## Ni8HfNb15O48 (P1, No. 1)
r2SCAN+U results
shear modulus G: 72 GPa
E: 189 GPa

## Ta4BC3 (Cmcm)
DFT-r2SCAN results
K_0: 324 GPa

## NaBiSe2 (Fd-3m, No. 227)
DFT-r2SCAN results
r2SCAN-calculated ε_inf: 9.27

## Sr2Mg3AgAs4 (P3m1, No. 156)
DFT-r2SCAN results
heat of formation: -0.96 eV/atom

## Hf2In2N (P-6m2, No. 187)
DFT-r2SCAN results
D_calc: 10.63 g/cm³
cohesive energy: 5.35 eV/atom
DOS at E_F: 0.339 per eV per atom

## (110)-oriented FeCuAl2 surface (Fm-3m, No. 225)
DFT-r2SCAN results
surface energy γ: 1.54 J m-2

## ZnGe2S3 (Amm2, No. 38)
DFT-r2SCAN results
average volume per atom: 22.4 A^3/atom

## LiMgZnAlS4 (Pc), (011) surface
DFT-r2SCAN results
surface energy γ: 0.48 J m-2